Calculated properties

Crystal, Symmetry, Case, Functional, Result
V4CN3, P2/m, -, DFT-HSE06, V/N 8.4 Å³/atom
AlAg, Cmcm, -, DFT-HSE06, mean density of states in a window of roughly ±0.2 eV centred on EF 0.213 states/eV per atom
CaV2O6, C2/m, -, GAM, calculated smallest valence-to-conduction band gap at the same k-point 2.689 eV
zinc-blende SiGe, F-43m, at 1.5 gigapascals, GFN1-xTB (tight binding), V/N 22.7 Å³/atom